First-principles data

* trigonal AlAsSiS (P3m1, No. 156): rev-vdW-DF2 formation energy -0.5 eV per atom
* Na2Ga2S3Se (R3m): rev-vdW-DF2 formation energy -0.3 eV per atom
* C4H3OsO4P (Cc): r2SCAN+rVV10 formation energy -0.5 eV per atom
* Mn5Ru (Amm2): LDA formation energy 0.0 eV per atom
* tetragonal Pt6PbAl (P4/mmm, No. 123): PBEsol formation energy -0.4 eV per atom
* rhombohedral Zr3TaMo8 (R3m, No. 160): HSE06 formation energy -0.1 eV per atom
* orthorhombic Ba4Hf3TiO12 (Amm2, No. 38): SevenNet-l3i5 (machine-learned potential) formation energy -3.3 eV per atom
* orthorhombic WMoSe4 (Cmm2, No. 35): HSE06 (remark: doubtful: it includes the strain energy of another functional's geometry) formation energy -0.7 eV per atom
* monoclinic Fe5Co (P2/m, No. 10): RPA@PBEsol (remark: doubtful: it includes the strain energy of another functional's geometry) formation energy 0.0 eV per atom
* tetragonal Ni3HgAl2 (P4/mmm, No. 123): r2SCAN formation energy -0.4 eV per atom
* tetragonal BeHgSi2As4 (I-4, No. 82): MACE-MPA-0 (machine-learned potential) formation energy -0.1 eV per atom
* orthorhombic LuInTe3 (Cmc2_1, No. 36): HSE06+D3(BJ) (remark: doubtful: it includes the strain energy of another functional's geometry) formation energy -0.9 eV per atom
* monoclinic Ge7Se6Te (C2/m, No. 12): LDA (remark: doubtful: it includes the strain energy of another functional's geometry) formation energy -0.2 eV per atom
* monoclinic PbSnSTe (P2_1/m, No. 11): PBEsol formation energy -0.4 eV per atom
* Rb5RhTeO2 (P4/mmm): r2SCAN formation energy -1.2 eV per atom
* RhCuAl2 (P4/mmm): HSE06 formation energy -0.8 eV per atom
* hexagonal BaCaPH (P6_3mc, No. 186): HSE06 formation energy -1.0 eV per atom
* CrIr3 (Pm-3m): PBEsol formation energy -0.2 eV per atom
* cubic Cs2RbIrO6 (Fm-3m, No. 225): rev-vdW-DF2 formation energy -1.2 eV per atom
* InGa2Al2P5 (C222): TM (remark: doubtful: it includes the strain energy of another functional's geometry) formation energy -0.4 eV per atom
* CCl3F (Pnma): mBEEF (remark: doubtful: it includes the strain energy of another functional's geometry) formation energy -0.7 eV per atom
* cubic NbTe2 (Pa-3, No. 205): PET-MAD-S 1.6 (machine-learned potential) (remark: doubtful: it includes the strain energy of another functional's geometry) formation energy -0.2 eV per atom
* Sn3Si3C4Ge2 (P3m1): mBEEF (remark: doubtful: it includes the strain energy of another functional's geometry) formation energy 0.5 eV per atom
* trigonal Ta2TiSiC4 (P3m1, No. 156), P3m1 ordering, 10% unlike pairs: MACE-MPA-0 (machine-learned potential) formation energy -0.1 eV per atom
* trigonal LiNa2F6 (P321, No. 150): PBEsol+D3(BJ) (remark: doubtful: it includes the strain energy of another functional's geometry) formation energy -1.6 eV per atom
* tetragonal Cs2CuAuCl2Br4 (I4/mmm, No. 139): PBEsol formation energy -1.1 eV per atom
* tetragonal CrFe2ZnN (P4/mmm, No. 123): r2SCAN (remark: doubtful) formation energy -0.1 eV per atom
* monoclinic Sr3Mg2As4 (C2/m, No. 12): TPSS (remark: doubtful: it includes the strain energy of another functional's geometry) formation energy -1.1 eV per atom
* Y3GaO6 (R3): HSE06 (remark: doubtful: it includes the strain energy of another functional's geometry) formation energy -3.2 eV per atom
* Co2AlCu (P4mm): RPA@PBEsol (remark: doubtful: it includes the strain energy of another functional's geometry) formation energy -0.1 eV per atom
* orthorhombic InGa3P2Sb2 (Cmm2, No. 35): SG4 formation energy -0.1 eV per atom
* monoclinic ZrTiAs2Se2 (C2/m, No. 12): vdW-DF-cx (remark: doubtful: it includes the strain energy of another functional's geometry) formation energy -1.1 eV per atom